monoclinic Mg2CoNb2O8 (space group C2/c) by r2SCAN -> bulk modulus 154 GPa
orthorhombic Na2GeO3 (sodium germanate) (space group Cmc21) by strained cells' levels (r2SCAN, without spin-orbit coupling) -> electrons' deformation potential 1.6 eV